When the Ag₂PdO₃(101) surface in C2/m, No. 12 is calculated with r²SCAN (remark: may be polar), the specific surface energy is 1.00 J/m².